Calculated properties

Compound, Symmetry, Functional, Remark, Highest phonon wavenumber at q = 0 (without LO–TO splitting) [1/cm]
LaGaIn2O6, "R-3, No. 148", PBEsol, without LO-TO splitting, 579
CsRbSbF5, Amm2, PBEsol, without LO-TO splitting, 521